Calculated properties

Task: estimate the LDA result for AlInO₃ (R3c, no. 161).
Answer: compression modulus 194 GPa

Task: estimate the HSE06@PBE result for the (112̄0) surface plane of anti-CdCl2-type cesium oxide (d_slab = 10.3 Å).
Answer: CBM depth below vacuum 1.25 eV
When Cs2O (R-3m) is measured, the electron affinity is 0.6 eV (approximate).

Task: estimate the PBE0@PBE result for the (110) surface of 3C-SiC (F-43m) (7.7 Å film, hydrogen-capped).
Answer: computed lowest direct bandgap 3.792 eV
As measured, bulk SiC (3C, F-43m) has a smallest direct gap of 6.0 eV (298 K).

Task: estimate the r2SCAN result for ZrMoN2 (P-6m2).
Answer: N(E) within ~0.4 eV of EF 0.401 states/eV per atom

Task: estimate the LDA result for a neutral Si vacancy (site 2 of 7) in ordered Sn₀.₁₂₅Si₀.₈₇₅ (Pm, no. 6) (biaxially strained by -1% in the (001) plane ({10-10} in parent hexagonal indices), supercell of 32 atoms, Sn-rich limit) (remark: doubtful: it includes the strain energy of another functional's geometry).
Answer: formation energy 1.47 eV

Q: What does PBEsol give for BaHfO₂S (P4mm, no. 99)?
A: The a is 4.014 Å and the c-axis length is 5.964 Å.

Task: estimate the PBE result for the (11-20) surface of In2AlSb3 (P3m1) (6.7 Å film) (remark: doubtful: the gap is so narrow that the bands may be crossed or inverted).
Answer: computed band gap Eg 0.06 eV

Q: What does PBE give for W substituting for Mo in WC-type molybdenum mononitride (P6̄m2, no. 187) (12.5% W-doped)?
A: The N(E) within ~0.4 eV of EF is 0.567 states/eV per atom.